First-principles data

According to DFT-PBEsol, tetragonal (P42/nmc) Hf0.5Zr0.5O2 with Ce on 6.25% of the cation sites (clamped to the polar phase's (111) plane at +2% biaxial strain, in its own lowest orientation, one quasi-random Hf15Zr15Ce2O64 cell) (remark: not checked against measurements; the tetragonal cell is distorted, and is tetragonal only on average) has a mean optical dielectric constant of 5.48. At the RPBE at r2SCAN's lattice level, the complex formed by the H interstitial and vanadium substituting for Si in 4H-SiC (4H structure, net charge +1, near-Cs geometry, strictly C1) shows a bond length r(H–C) in the defect centre of 1.107 Å. At the DFT-PBEsol level, the perovskite polymorph of CaTiO3 ((001) film at +3% biaxial strain, space group Pmn21, pseudocubic axes a ≤ b, single domain at 0 K and fixed strain) (remark: the same calculation in r2SCAN+rVV10 missed its lab check; the cell is polar, so this may be a frozen ferroelectric's response; r2SCAN+rVV10 overestimates undoped CaTiO3's permittivity) shows an avg. static dielectric constant κ of 48.0, a static out-of-plane permittivity of 58.9, a static k-value in the a direction of 42.6, a static dielectric constant along b of 42.6 and a c-axis static dielectric constant of 58.9. At the HSE06 on r2SCAN geometries level, an extra In atom in amorphous Si4O5N2 (charge +1, mean over cells) (remark: not checked against measurements; a learned potential made the glass) shows a migration barrier over 10 Å from the lowest-energy site of 2.27 eV. According to DFT-r2SCAN, a free-standing 1.84 nm diameter [100] nanowire of RhAl (space group Pm-3m) (60 atoms per repeat, as Al30Rh30, 300 K, current along the wire, by projection on atomic spheres) has a G_undercoordinated/G_total (ballistic) of 64.0 %. According to DFT-HSE06, Mg substituting for Zr (MgZr) in baddeleyite (ZrO2) (in the q = -2 charge state) has a nearest-neighbor Mg–O distance of 2.02 Å, a Mg–O stretching force constant for the nearest O atom of 2.9 eV/Å², a separation of magnesium from its 2nd nearest neighbouring oxygen atom of 2.10 Å, a Mg–O stretching force constant for the 2nd nearest O atom of 1.1 eV/Å², a distance between Mg and its 3rd closest O neighbor of 2.16 Å and a spring constant for stretching between magnesium and the 3rd closest oxygen atom of 0.3 eV/Å². According to PBEsol + Boltzmann transport, delta-WC (remark: the same calculation in r2SCAN missed its lab check) has a phonon-limited electrical resistivity along a at 673 K of 33.1 μΩ cm, an electron-phonon resistivity at 673 K along [001] of 33.9 μΩ cm and a phonon-limited electrical resistivity at 673 K, averaged over directions of 33.4 μΩ cm. At the ωB97M-V//ωB97X-D3(BJ) level, gaseous WI (name: tungsten monoiodide) (remark: a ground state's spin is unsure) shows a W 6s character of the added electron's orbital in the geometry-optimised anion of 78 %, an I 5p character of the added electron's orbital in the geometry-optimised anion of 6 %, a share of the attached electron's orbital in the relaxed anion not accounted for by the isolated atoms' occupied shells of 12 % and an RMS radius of the excess-electron orbital in the relaxed anion of 2.4 Å. According to harmonic transition-state theory on rev-vdW-DF2, the reaction Ir(cyclo[CCHCHCHCH])(C2H4)2* → Ir(C2H4)2* + cyclo[CCHCHCHCH]* on Al/Ir-terminated IrAl(110) (remark: this method missed its lab check on barriers) has a log10 of the rate constant of the forward reaction in s⁻¹ at 200 °C of 5.2, a log10 of the rate constant of the forward reaction in s⁻¹ at 300 °C of 6.8, a log10 of the rate constant of the forward reaction in s⁻¹ at 400 °C of 7.8 and a log10 of the reverse rate constant in s⁻¹ at 300 °C, per site at unit coverages of 9.0. At the DD-RSH-CAM level, Na substituting for In (NaIn) in wurtzite InN (remark: a further charge may be stable; this method missed its lab check) shows an only thermodynamically stable charge state of 0.00 e. At the rev-vdW-DF2 level, Co on W's site in free-standing monolayer 2H-WS2 (remark: a lower bound, as the guest's own compounds aren't counted; not checked against measurements) shows a neutral defect formation energy under W-rich conditions, with μ_Co referenced to hcp Co of 3.94 eV and a neutral defect formation energy under S-rich conditions, with μ_Co referenced to hcp Co of 1.45 eV. At the r2SCAN+rVV10 level, AlN(10-10), with one OH on each top Al and one H on each top N, after adsorbing 4.3 HF per nm² (0.93 nm² cell) (remark: a rebuilt layer, which a real surface needn't reach; from a provisional projection; the starting surface has a lower form) shows an average ICOHP of the intact N–Al back bonds before surface modification (lifted surface N bonded to 1 added H) of -5.42 eV and a bond-averaged ICOHP after modification between a lifted surface N bound to 1 added H and the Al neighbours to which it is still back-bonded of -5.27 eV.